Calculated properties

Formula, Symmetry, System, Method, Result
NaSiO(OH)3, "R-3, No. 148", -, r²SCAN+rVV10, bulk modulus 48 GPa
Mg3Si4O10Cl2, "C2/m, No. 12", -, r²SCAN+U+rVV10, density 3.01 g/cm³
MgGaS2Cl, "P321, No. 150", -, HSE06, computed band gap 2.70 eV
Ag8InAl6TcF32, "P-1, No. 2", -, r2SCAN, volume 12.3 Å³ per atom
Ti3VIr2O, Fd-3m, -, r2SCAN, net magnetic moment 0.00 μB per atom
InAl3S4, P63/mmc, -, r²SCAN+rVV10, net magnetic moment 0.00 μB per atom
SbO(SO4)F, "P2_1/c, No. 14", -, G0W0@r²SCAN (with r²SCAN's spin-orbit coupling added), computed least direct gap by G0W0 with spin-orbit coupling 5.82 eV; computed excess of the least direct gap over the band gap by G0W0 with spin-orbit coupling 0.00 eV
KLi2NbS4, I-42m, -, r²SCAN+rVV10, "electrons' distance to the next band at their edge 0.12 eV; holes' least distance to the next band, among the states near their edge 0.04 eV; hole mass in the lightest direction 1.29 mₑ; hole mass in the heaviest direction 2.41 mₑ; distance from the holes' edge to the other spin's 0.00 eV; holes' distance to the next band at their edge 0.06 eV"
Cs2Cd6Te7, "P4_2nm, No. 102", -, r²SCAN+rVV10, volume 37.8 Å³ per atom
Mn2FeAlC, "P4/mmm, No. 123", -, r2SCAN, volume 11.9 Å³ per atom
Zn5O4S, "Cmc2_1, No. 36", -, HSE06, computed least direct gap 2.56 eV
SrIn2O4, Pnma, (100) surface, r2SCAN, surface energy 1.19 J/m²
monoclinic La2SiO5, -, -, QSGW, least direct gap by QSGW 8.13 eV
(10-17)-oriented ordered ScSe0.5S0.5 surface, "R-3m, No. 166", -, LDA, work function 3.64 eV
(001)-oriented NaCo4Al2Te2 surface, "P4/mmm, No. 123", no spin, r2SCAN, work function 2.65 eV
AlSbTe3, "R3m, No. 160", -, HSE06 with spin-orbit coupling, computed band gap 0.84 eV